{"compound": "In7P4As3", "space_group": "R3m", "method": "GFN1-xTB (tight binding)", "minimum optical phonon frequency ω_min at the Γ point (imaginary modes negative) [1/cm]": 20.67}